DFT results

Within r2SCAN meta-GGA, ClI<sub>5</sub>K<sub>2</sub>Mn (I4mm) is found to have a maximum spin magnetic moment on a single atom of 3.523 μB.

Br<sub>2</sub>ClIn<sub>2</sub>K (I4/mmm) was studied in DFT (PBEsol), where its bulk elastic modulus equals 21 GPa.

Within DFT (PBEsol), Ba2Ir3O8 (C2/m) is found to have a V/N of 14.8 Å³ per atom.

Within HSE06 hybrid DFT, a neutral Ga vacancy (V<sub>Ga</sub>) (9-fold site) in intermetallic Rh<sub>2</sub>Ga<sub>5</sub> (P-1) (Rh-rich environment, 28 atoms per supercell) (remark: doubtful: it includes the strain energy of another functional's geometry) is found to have a ΔE<sub>f</sub> of 0.94 eV.